Computed values

formula  space group  functional  remark  min. optical phonon freq. at Γ (imag. as negative) [cm^-1]
VCoSi  F-43m  PET-OMat-S (machine-learned potential)  -  295.8
monoclinic FeTi2P2Cl2  No. 8  DFT-PBEsol  doubtful  119.7
Ga3Al2AsSb4  Imm2  SevenNet-0 (machine-learned potential)  -  41.59
orthorhombic SnGeSi4  No. 44  PET-MAD-S 1.6 (machine-learned potential)  -  92.00